Calculated properties

wurtzite ZnO, Va_Zn–F_O pair, net spin 1 μB at charge 0 and 0 μB at charge -1; HSE06 hybrid DFT (remark: such values missed their lab check); relaxation energy in charge state 0, from the equilibrium geometry of charge state -1 0.54 eV; Huang–Rhys factor S for relaxation in charge state 0 from the geometry of charge state -1 17; effective phonon energy at charge 0, 0/-1 configuration coordinate 25 meV; relaxation energy in charge state -1, from the equilibrium geometry of charge state 0 0.86 eV; Huang–Rhys factor S for relaxation in charge state -1 from the geometry of charge state 0 24; effective phonon energy at charge -1, 0/-1 configuration coordinate 31 meV
hexagonal BN, N_B center, at the measured lattice, charge +1, spin 1/2, about D3h symmetry, nucleus: B with 3 N at 1.45 Å, 3.63 Å from the atom with the most spin, mean of 6 alike; PBEsol on HSE06 geometries; isotropic component of the boron-11 hyperfine interaction 0.02 MHz; ¹¹B anisotropic hyperfine constant b (A∥ = a + 2b) 0.38 MHz; CQ(¹¹B) 3.44 MHz; spin density integrated over the atom's Voronoi cell 0.001 electrons
thermal ALD of NiSi2 on Si-terminated NiSi2(111) using Ni(CH2CHCH2)2, SiCl4 and H2 in sequence, doses: 10 Pa for 2 s then 100 Pa for 10 s then 100 Pa for 10 s, with 5 s purges; a mean-field microkinetic model on rev-vdW-DF2 (worse than guessing on published processes) (remark: this model missed its lab check; growth from the precursor alone may be false; the model has no sink for the precursor's carbon, so any that stays limits growth; saturation is unsure, as dense layers rebuild the surface; no growth of NiSi2, with solid C favoured; that may be false, as this functional puts deposition too far uphill); net Ni growth per cycle at 200 °C 0.028 atoms/nm²; net Si growth per cycle at 200 °C 0.00 atoms/nm²
HfZrO4 (space group Pc), Ga on Hf's site next to interstitial H, polar orthorhombic phase, Hf and Zr in alternate (001) planes, charge -1, spin 1/2, about C1 symmetry, nucleus: O with 1 Ga at 1.99 Å, 2 Zr at 2.17 to 2.21 Å and 1 Hf at 2.23 Å, 1.99 Å from the atom with the most spin; DD-PBE0 on HSE06 geometries (remark: this charge is never the stable one); Fermi contact hyperfine coupling a_iso of ¹⁷O -70.2 MHz; ¹⁷O anisotropic HFCC A_aniso (A∥ = A_iso + 2A_aniso) -8.80 MHz; spin density integrated over the atom's Voronoi cell 0.062 electrons
the gas-phase reaction Hf(CH3)2Cp2 + Si(NH2)4 → Hf(CH3)2(NH2)Cp + Si(NH2)3(cyclo[CHCHCHCHCH]), second reactant: a molecular model of an amino group; surface modeled: silicon nitride; ωB97X-D3(BJ) (remark: another of the model's groups binds in the highest saddle, which may lie too low); activation entropy ΔS‡ at 298 K and 1 bar for the singlet pathway from isolated reactants -193.9 J/(mol K); ZPE(TS) − ΣZPE(isolated reactants) for the singlet path 7.2 kJ mol⁻¹
near-interface O vacancy in HfO2/SiO2/strained Si0.5Ge0.5(001) (in-plane lattice constant of Si), 0.3 Å into the Si0.5Ge0.5 from interface 1, the upper (001) face of Si0.5Ge0.5 against SiO2, total charge 0, reaction: Si-Si + HF → Si-F + H-Si; r²SCAN+rVV10 (remark: one path at one site in one model; an end point may not be fully relaxed; the path dips below its start; not checked against measurements); EIS relative to neutral site + HF(g) 0.15 eV
an extra In atom in amorphous Ta4N, relaxed from the largest voids, mean over sites; RPBE on r²SCAN geometries (remark: not checked against measurements; a learned potential made the glass); heat of solution relative to bulk In 0.85 eV
antipolar Pbca phase of ZrO2 with Be substituted on 3.12% of the cation sites and 1.56% of the O sites vacant for charge compensation, clamped to the polar phase's (001) plane at +2% biaxial strain, in its own lowest orientation, one quasi-random Zr31BeO63 cell; HSE06 on r²SCAN+rVV10 geometries (remark: not checked against measurements); highest occupied energy level vs. that of the ferroelectric Pca2_1 film, aligned on the anions -0.12 eV; conduction band minimum relative to that of the polar Pca21 film (aligned at the anions) -0.01 eV
Au_1 on clean RuAl(110); RPBE (remark: the same calculation in r2SCAN+rVV10 missed its lab check on metal adatoms); Ead, free-atom reference (negative for exothermic adsorption) -2.683 eV
C (space group Fd-3m), C_i–Mg_C pair, charge -1, spin 1/2, about Cs symmetry, nucleus: C with 3 C at 1.34 to 1.41 Å, part of the defect and with the most spin; r²SCAN on HSE06 geometries (remark: in a test radical the isotropic part was over 25% off the all-electron value); A_iso(¹³C) 135 MHz; anisotropic ¹³C HFC A_aniso (A∥ = A_iso + 2A_aniso) 82.4 MHz
a-SiO2 with 4.1 surface OH sites per nm², band of the bend of OH bonded to Si (mixed with the motion of the slab's own bonds; the higher in wavenumber of 2 such; one mode per cell) at the reacting site before the step O-H* + SiH2I2 → O-SiH2I* + HI, 1.5 nm² cell; DFT (PBEsol) (remark: such values missed their lab check in r2SCAN+rVV10; one small patch, and a learned potential made the glass; less sure, as it couples to atoms that were held); ν̃_harm 852 cm⁻¹
amorphous In-Ga-Zn oxide (In:Ga:Zn = 1:3:2), Ga atom (bonded to 4 O; 3.96 Å from the defect) at an O vacancy holding one H (charge +1; as H on metal; the missing O was bonded to 2 Ga and 1 Zn; nearest metals Ga at 1.8 Å, Zn at 2.0 Å, Ga at 2.8 Å, Zn at 3.3 Å and Ga at 3.5 Å); r2SCAN meta-GGA (remark: not checked against measurements; a learned potential made the glass; includes a lasting rearrangement of the glass; without the cell's charged background, about 0.2 eV higher per unit of positive charge; with the core hole its sign may differ); initial-state Ga 1s core-level shift (CLS) from the mean Ga binding energy in the defect-free film 0.00 eV; initial-state contribution to the Ga 1s binding energy shift, referenced to the same atom with no defect present -0.11 eV
gallium zinc oxide (amorphous, 2 Ga per 1 Zn), O atom (bonded to 2 Ga and 1 Zn at 1.81 to 2.01 Å), defect-free, quenched sample 3; r²SCAN with semicore states (remark: such values missed their lab check; a learned potential made the glass); ¹⁷O quadrupolar coupling constant C_Q 5.57 MHz
amorphous In-Ga oxide (In:Ga = 2:1), In atom (bonded to 6 O at 2.15 to 2.52 Å), defect-free, quenched sample 3; LAK on r²SCAN geometries (remark: such values missed their lab check, which had only other elements; a learned potential made the glass; the sign means little, as η is near 1); ¹¹⁵In quadrupole coupling C_Q (eQV_zz/h) 133 MHz
Au at an Ti site in a-TiB2, mean over sites; r2SCAN meta-GGA (remark: not checked against measurements; a learned potential made the glass; some hops don't start from their lowest state; some hops differ from the host atom's; sites were chosen for an easy hop of the host's atom); defect-pair binding energy with a neighbouring V_Ti (positive: attractive, negative: repulsive) 0.19 eV
Ge dangling bond with three Ge back-bonds in the near-interface region of Ge(001) covered by HfO2, 0.7 Å into the Ge from interface 2, the lower (001) face of Ge against HfO2, total charge 0, reaction: Ge-H + H′2 → Ge-H′ + HH′; RPBE (remark: one path at one site in one model; an end point may not be fully relaxed; the path dips below its start; not checked against measurements); E(initial) w.r.t. isolated passivated site (q = 0) + gas-phase H2 0.34 eV
amorphous-phase LaAlO3, reaction La-O + HBr → La-Br + H-O of one molecule with one La-O bond, at one 2.45 Å bond picked for a low transition state, with the attacked La bonded to 7 O, and the leaving O to 1 Al and 2 La at angles of 96° and 122° to the bond, in the product; r²SCAN+rVV10 (remark: a learned potential made the glass; other bonds change too; the molecule falls apart with no barrier; the attacked bond doesn't fully break); La(attacked)–O(leaving) distance 2.76 angstrom; La···Br separation of the attacked centre and the guest molecule's Br 3.16 angstrom; interatomic distance between the reacting molecule's Br and the migrating H 2.29 angstrom; distance between the leaving O and the transferred H 0.99 angstrom
solid B3N3Cl6 (SMILES ClB1N(Cl)B(Cl)N(Cl)B(Cl)N1Cl), molecular crystal, space group R3, 1 formula unit per primitive cell; rev-vdW-DF2 (remark: this method missed its lab check on differences between like compounds); vibrational zero-point energy of the vapour relative to the solid -2.6 kJ mol⁻¹
Al3Ru2 (space group I4/mmm), Y_Ru center; r2SCAN meta-GGA; q_Bader(Y) 1.24 e; magnetic moment on the Y atom 0 Bohr magnetons; Ω_rel 16.0 Å³; d_min(Y-Ru) 2.72 angstrom; d_min(Y-Al) 2.79 angstrom
HfO2 (space group Pca21), In on Hf's site, net spin 1 μB at charge 0 and 0 μB at charge -1; r2SCAN meta-GGA (remark: the same atoms are lower as another defect; such energies were too low in their lab check); vertical transition energy for radiative electron capture, initial charge state 0 4.01 eV; vertical hole photoionization energy of the defect in charge state 0 0.93 eV
interstitial O near the interface of GeO2 on Ge(001), 3.8 Å into the Ge from interface 1, bonded to 2 Ge at charge 0; TASK (remark: one site in one model; shallow levels aren't counted); q for all EF within the Ge band gap 0.00 e
neutral Si–O bond hydrolysis in Si(OH)F2–OSiH3 (SiO2 cluster model) in water, 6 further explicit waters, in pure water, associative path; ωB97M-V/C-PCM//B3LYP-D4 (remark: this method missed its lab check; the change with temperature is unreliable); log10 of the per-bond transition state theory rate in s⁻¹ at 80 °C in pure H2O 6.0; log10 of the per-bond transition state theory rate in s⁻¹ at 160 °C in pure H2O 5.6
amorphous multicomponent oxide with In, Ga and Zn cations in a mole ratio of 2:1:3, In atom (bonded to 6 O; 2.63 Å from the defect) at interstitial H (charge -1; as a hydroxyl; nearest metals Zn at 2.2 Å, In at 2.4 Å, In at 2.6 Å, Zn at 2.7 Å and Zn at 2.8 Å); r2SCAN meta-GGA (remark: not checked against measurements; a learned potential made the glass; it may ionize in a larger cell; metals trap two of the electrons, and in HSE06 such forms are almost never as stable as charge +1; without the cell's charged background, about 0.2 eV higher per unit of positive charge; with the core hole its sign may differ); initial-state In 1s core-level shift (CLS) from the mean In binding energy in the defect-free film -0.29 eV; initial-state contribution to the In 1s binding energy shift, referenced to the same atom with no defect present -0.01 eV
amorphous multicomponent oxide with In, Ga and Zn cations in a mole ratio of 2:1:2, Zn atom (bonded to 4 O; 3.76 Å from the defect) at interstitial H (charge -1; as H on metal; nearest metals Zn at 1.6 Å, Ga at 1.8 Å, In at 2.8 Å, In at 3.1 Å and In at 3.3 Å); r2SCAN meta-GGA (remark: not checked against measurements; a learned potential made the glass; usually not the lowest form at this charge; without the cell's charged background, about 0.2 eV higher per unit of positive charge; with the core hole its sign may differ); initial-state Zn 1s core-level shift (CLS) from the mean Zn binding energy in the defect-free film -0.19 eV; initial-state contribution to the Zn 1s binding energy shift, referenced to the same atom with no defect present -0.07 eV